{"formula": "Ru5Si3", "sg": "Pbam", "case": "r2SCAN-relaxed structure, c < a < b", "xc": "DFT-HSE06", "Sharvin conductance per unit area through the (111) plane [×10¹⁵ S/m²]": 0.489}
{"formula": "tetragonal (P42/nmc) Hf0.75Zr0.25O2:Ga with Ga at a cation-site fraction of 6.25% and compensating V_O at an O-site fraction of 1.56%", "case": "fully relaxed, single Hf23Zr7Ga2O63 SQS", "xc": "r²SCAN+rVV10", "remark": "the tetragonal cell is distorted, and is tetragonal only on average", "effective coordination of O atoms": 3.2, "average bond length lav of O [Å]": 2.115}
{"formula": "decomposition of adsorbed CCHCHC(C)CC to adsorbed CCHCHC(C)C and adsorbed atomic carbon on the Ir(211) surface", "xc": "rev-vdW-DF2", "remark": "this method missed its lab check", "activation energy (Ea) relative to the adsorbed reactant state [eV]": 1.80}
{"formula": "vacancy-compensated Al-doped Pca2₁ Hf0.5Zr0.5O2, Al on 12.5% of cation sites and vacancies on 3.12% of O sites", "case": "unstressed, one Hf14Zr14Al4O62 special quasi-random structure, single-domain, long axis labelled 1, positive 3 along the polarization relative to the fluorite parent phase", "xc": "DFT-PBEsol", "remark": "not checked against measurements; a more distorted form of the stress-free polar phase is lower; linear only in small strains", "elastic stiffness C44 [GPa]": 69, "elastic stiffness C55 [GPa]": 28, "elastic stiffness C66 [GPa]": 63}
{"formula": "O vacancy in amorphous Al2O3 stack with Pt(111) electrodes", "case": "distance to the outermost electrode plane 3.2 Å, interface 1, in am-Al2O3, coordination 3 Al, sheet density 9.9×10¹³ cm⁻²", "xc": "DFT-r2SCAN", "remark": "one site in one model; the defect moves or rebonds away from this site", "electron transfer to the electrode from the defect (QTAIM/Bader), number of electrons": 1.25, "d_min(Al–Al) across the vacancy [Å]": 3.14}
{"formula": "HfO2-on-SiO2 dielectric stack on the (001) surface of silicon", "case": "O atom (bonded to 1 Si at 1.60 Å and 2 Hf at 2.09 to 2.23 Å; 0.1 Å into the amorphous HfO2 from the SiO2/HfO2 interface nearest the channel's lower face) in a stack", "xc": "r²SCAN ΔSCF on HSE06 geometries", "remark": "atoms' shifts narrowly missed their lab check; one small model of the interface; includes this model's interface dipole", "O 1s core-level shift relative to the mean binding energy inside the amorphous SiO2 on the channel's top face [eV]": -0.53}
{"formula": "a-SiO2 with 4.1 surface OH sites per nm²", "case": "band of the symmetric Si-O stretch of O bonded to C and Si (mixed with the skeletal bend at Si bonded to C and three O; Si-C stretch of CH2 bonded to C and Si; one mode per cell) at the reacting site after the step O-H* + Si(nPr)(OMe)3 → O-Si(nPr)(OMe)2* + MeOH, 1.5 nm² supercell", "xc": "r²SCAN+rVV10", "remark": "not checked against measurements; one small patch, and a learned potential made the glass; the product may have lower forms", "IR intensity per cell with the field normal to the surface [km/mol]": 56}
{"formula": "non-crystalline In-Zn oxide of metal composition In:Zn = 1:3", "case": "O atom (bonded to 1 In and 3 Zn; to 1 In and 4 Zn without the defect; 2.94 Å from the defect) at interstitial H (charge +1; as a hydroxyl; nearest metals Zn at 2.5 Å, In at 2.6 Å, Zn at 2.6 Å, Zn at 2.6 Å and Zn at 2.6 Å)", "xc": "DFT-r2SCAN", "remark": "such values missed their lab check; a learned potential made the glass", "oxygen-17 quadrupolar coupling C_Q [MHz]": 3.78, "quadrupolar asymmetry": 0.40}
{"formula": "Si-Si cleavage by OH⁻(aq) in SiGe modeled as the Si(GeH3)(SiH3)(OH)-SiH3 cluster", "case": "3 additional explicit H₂O, etchant at 1 mol L⁻¹, associative reaction path", "xc": "ωB97M-V/SMD//B3LYP-D4", "remark": "this method missed its lab check", "Gibbs energy of activation at 25 °C taken as the largest increase from the reactants or any preceding minimum [kJ mol⁻¹]": 54.1, "decadic logarithm of the Eyring–Polanyi rate per bond in s⁻¹ at 25 °C with etchant at 1 mol dm⁻³": 3.3, "log10 of the bimolecular Eyring rate constant per bond (L mol⁻¹ s⁻¹, 25 °C, dilute limit)": 5.8}
{"formula": "gas-phase reaction Rh(MeCp)(chd) → Rh(cyclo[CH2CHCHCHCHCH]) + MeCpH", "case": "MeCpH: 1-methylcyclopentadiene, chd: 1,3-cyclohexadiene", "xc": "CCSD(T)//PBE0-D3(BJ)", "remark": "the same calculation in ωB97M-V missed its lab check on main-group barriers; the saddle lies below the separated products", "ΔH‡ at 298 K for one step [kJ mol⁻¹]": 300.9}
{"formula": "vacancy-compensated Y-doped Pca2₁ Hf0.5Zr0.5O2, Y on 6.25% of cation sites and vacancies on 1.56% of O sites", "case": "(001) film, 0% biaxial strain, Hf15Zr15Y2O63 SQS cell, single domain, axis 1 = long axis, axis 3 ∥ P (fluorite reference)", "xc": "DFT-PBEsol", "remark": "not checked against measurements", "33 component of the piezoelectric stress tensor e [C/m²]": -1.32, "31 component of the piezoelectric stress tensor e [C/m²]": -1.22, "32 component of the piezoelectric stress tensor e [C/m²]": -1.47, "15 component of the piezoelectric stress tensor e [C/m²]": -0.19, "24 component of the piezoelectric stress tensor e [C/m²]": 0.69}
{"formula": "a-InGaZnO (In:Ga:Zn = 4:2:3)", "case": "O atom (bonded to 2 In and 2 Zn; 2.72 Å from the defect) at interstitial H (charge -1; as a hydroxyl; nearest metals Zn at 2.3 Å, Zn at 2.3 Å, Zn at 2.5 Å, In at 2.7 Å and In at 3.1 Å)", "xc": "LAK on r²SCAN geometries", "remark": "such values missed their lab check; a learned potential made the glass; it may ionize in a larger cell; metals trap two of the electrons, and in HSE06 such forms are almost never as stable as charge +1; the sign means little, as η is near 1", "oxygen-17 quadrupolar coupling C_Q [MHz]": 2.10}
{"formula": "an isolated pair of neutral P and Sb atoms", "case": "lowest electronic state found, spin-unrestricted", "xc": "scalar-relativistic LDA", "remark": "unlike r2SCAN's", "N↑ − N↓ at 0.45 Å separation": 0.00}
{"formula": "NiSi2", "case": "B step (close-packed, with a triangular microfacet) on the (111) surface, fluorite structure, unreconstructed, terrace ending in a whole Si-Ni-Si layer, one layer high, from the vicinal (221) surface with terraces 11.0 Å wide, third lowest-energy edge termination in PBEsol at midway chemical potentials, whose least coordinated atom is Si with 4 neighbours, with 1 more Si atom per period than the crystal and its terraces would have, mean over the Si atoms with 7 neighbours within 2.80 Å", "xc": "DFT-PBEsol", "displacement Δz from the ideal bulk site along the outward normal of the vicinal surface [Å]": 0.01, "average change from bulk in the lengths of bonds to neighboring atoms [%]": -0.8}
{"formula": "reaction RhF6(g) + B2H6(g) → Rh(s) + 2 BF3(g) + 3 H2(g)", "xc": "rev-vdW-DF2", "remark": "this method missed its lab check, putting depositions too far uphill", "electronic energy change of the reaction, ΔE [eV]": -13.55, "ΔG at 200 °C with each gas at 1 bar [eV]": -15.62, "ΔG at 300 °C with each gas at 1 bar [eV]": -15.99, "ΔG at 400 °C with each gas at 1 bar [eV]": -16.36}
{"formula": "amorphous InGaZnO4 of low density (4.75 g/cm³)", "case": "O atom (bonded to 1 In and 2 Zn; 3.47 Å from the defect) at an O vacancy holding two H (charge 0; as two H on metals; the missing O was bonded to 2 In, 1 Ga and 1 Zn; nearest metals In at 2.0 Å, Ga at 2.3 Å, In at 2.5 Å, Zn at 2.5 Å and Zn at 3.4 Å)", "xc": "DFT-r2SCAN", "remark": "such values missed their lab check; a learned potential made the glass", "oxygen-17 quadrupolar coupling C_Q [MHz]": 6.02, "quadrupolar asymmetry": 0.34}
{"formula": "a-InGaZnO (In:Ga:Zn = 1:1:4)", "case": "Zn atom (bonded to 4 O; 3.63 Å from the defect) at an O vacancy (charge +2; the missing O was bonded to 1 In and 3 Zn; nearest metals Zn at 1.9 Å, Zn at 2.1 Å, In at 2.2 Å, Zn at 2.5 Å and Zn at 3.6 Å)", "xc": "LAK on r²SCAN geometries", "remark": "such values missed their lab check; a learned potential made the glass", "⁶⁷Zn quadrupolar coupling constant C_Q [MHz]": -18.8}
{"formula": "Mo(OH)Cl4 adsorbed on Si-terminated t-MoSi2(112)", "xc": "rev-vdW-DF2", "q_ads (Bader) [e]": -2.13, "adsorbate-induced work function change, one adsorbate per 1.24 nm² [eV]": 0.53, "upper end of the adsorbate's harmonic vibrational spectrum [1/cm]": 3558}
{"formula": "interstitial hydrogen in amorphous In2O3", "case": "180-atom cell, configuration 5", "xc": "HSE06 (relaxed in HSE06)", "remark": "a learned potential made the glass; not checked against measurements; the RPA puts such levels lower in energy", "thermodynamic transition level (+1/-1) below EC (most favorable site per charge state, only hydride configurations at q = -1) [eV]": -1.35, "CTL (+1/-1) depth from the CBM, most stable site at each charge [eV]": -0.94}
{"formula": "diamond cubic Si", "case": "vacancy–hydrogen defect pair (v_{Si}–H_{i}), net magnetization 0 μB (q = +1), 1 μB (q = 0)", "xc": "HISS", "remark": "such values missed their lab check", "PL FWHM (0 K, hole capture, initial charge 0) [eV]": 0.07}
{"formula": "a free-standing (100) film of 6 cation layers cut from brookite (Pbca) TiO2", "case": "indexed on a 9.2 × 5.4 × 5.1 Å cell, with 1 HF taken up on each face per 28 Å² cell", "xc": "one-shot HSE06 on r²SCAN+rVV10 orbitals and geometries", "remark": "not checked against measurements", "surface formation energy (mean of both faces, relative to the crystal and free HF at 0 K) [J/m²]": 0.12, "ΔE_ads per HF vs. the bare slab (exothermic if negative) [eV]": -1.482}
{"formula": "the gas-phase dissociation WS3 → WS2 + S", "xc": "B2GP-PLYP-D3(BJ)//ωB97X-D3(BJ)", "remark": "not checked against measurements; a ground state's spin is unsure", "bond cleavage energy at 0 K [eV]": 5.15}
{"formula": "gaseous NiCl⁺", "case": "triplet, cation of: nickel monochloride", "xc": "ωB97X-D3(BJ)", "ZPE [eV]": 0.030, "vibrational frequency (harmonic) [1/cm]": 478}
{"formula": "the aqueous cleavage of the Ga-O bond of Ga(OH)2(H2O)-OIn(OH)2(H2O) (a cluster model of an oxide of In, Ga, Zn or Sn, such as IGZO or ITO) by HF with H3O⁺", "case": "3 further explicit waters, etchant at 1 mol/L, its parts already together, a path on which the metal first binds the new group", "xc": "ωB97M-V/C-PCM//B3LYP-D4", "remark": "this method missed its lab check; the change with temperature is unreliable; the metal has fewer neighbors than in many solids, so may react far more easily than its film; the metal may hold too few waters; ωB97M-V's barriers on metals are below measured ones; forms with a further bridge, which can be much lower, were left out", "log10 of the per-bond transition state theory rate in s⁻¹ at 80 °C with 1 M preformed etchant complex": 3.2}